Calculated properties

compound & space group & case & functional & remark & result \\
\hline
CdAlAsSe & R3m & $\mathrm{V_{Se}}$, growth conditions most conducive to defect formation & r²SCAN+rVV10 with HSE06 band edges & - & defect formation energy E^f for a mid-gap Fermi level 1.11 eV \\
A15 Nb$_3$Al & - & $\mathrm{V_{Nb}}^{×}$, Nb-rich & r2SCAN & - & defect formation energy (no ionic relaxation) 2.45 eV; change in net magnetic moment 0.0 μB \\
BaTe$_2$O$_6$ & Cmcm & $\mathrm{Cl_{O}}$, 4c lattice site at (0, 0.73, 0.25) in reduced coordinates & HSE06 & - & (+1/−1) thermodynamic transition level above the valence band edge 2.59 eV; (+1/−1) thermodynamic transition level below the conduction band edge 0.74 eV \\
beta-Si$_3$N$_4$ & P6$_3$/m & nearest-neighbor $\mathrm{P_{Si}}$–$\mathrm{H_{i}}$ pair & HSE06 & some electrons of P_Si–H_i(-4) may be the host's own; P_Si–H_i(-4) may not be converged; some electrons of P_Si(-3) may be the host's own & complex binding energy (n-type limit, E$_F$ = E$_c$, positive = bound) 0.14 eV \\
half-Heusler MgCuSb & F-43m & (100) surface, ending in half a plane of Cu over MgSb & r2SCAN & - & out-of-plane displacement of outer copper atoms (positive away from the slab centre) -0.56 Å \\
Ga4SnSb2Se & I-42m & Sn vacancy, in the growth that favours it most & r²SCAN+rVV10 with HSE06 band edges & - & formation energy E$_f$ of the defect with charge +2 for a Fermi level at the top of the valence band 2.70 eV; formation energy E$_f$ of the defect with charge 0 for a Fermi level at the top of the valence band 2.21 eV; formation energy E$_f$ of the defect with charge -1 for a Fermi level at the top of the valence band 2.21 eV; formation energy E$_f$ of the defect with charge -2 for a Fermi level at the top of the valence band 2.53 eV; formation energy E$_f$ of the defect with charge -3 for a Fermi level at the top of the valence band 3.63 eV; formation energy E$_f$ of the defect with charge -4 for a Fermi level at the top of the valence band 4.65 eV \\
ordered Hf$_{0.75}$Zr$_{0.25}$S$_2$ & R$\bar{3}$m & $\mathrm{Al_{Zr}}$, growth conditions most conducive to defect formation & r²SCAN+rVV10 with HSE06 band edges & - & defect formation energy E^f for a mid-gap Fermi level 1.00 eV \\
In$_x$Rh$_{1-x}$N (x = 0.938) & P6$_3$mc & random alloy & r2SCAN & - & ΔE$_{mix}$ 60.1 meV/atom; regular solution parameter Ω 2.052 eV per shared site; net spin magnetization 0.02 μ_B/atom; density 6.88 g cm⁻³; (V − V$_{Vegard}$)/V$_{Vegard}$ 0.7 % \\
Ba2CuTeO6 & P-1 & (111) face, terminated by Ba over O, from the bulk band edges & r2SCAN & - & IP 4.22 eV \\
YBS3O12 & C2/c & Be on B's site & r²SCAN with HSE06 band edges & further charges may be stable & zero-phonon line (ZPL) for electron capture at q = 0 5.66 eV; Franck–Condon shift for electron capture at charge 0 1.57 eV; mean phonon energy E$_{ph}$ for capture of an electron by the 0 charge state 84 meV; lower bound on the Huang–Rhys factor S for electron capture in charge state 0 18.7; classical barrier for nonradiative electron capture in the 0 charge state 2.66 eV; PL peak position for radiative electron capture by the 0 charge state 4.09 eV \\
perovskite CaZrS3 & Pnma & Zr on Ca's site & r²SCAN with HSE06 band edges & further charges may be stable & number of unpaired electrons (q = +2) 0.00; number of unpaired electrons (q = +1) 1 \\
BaNiSn$_2$Ge(001) surface & I4mm & outermost layer Ni, subsurface 2 Sn & r2SCAN & - & E$_{vac}$ − E$_F$ 4.50 eV \\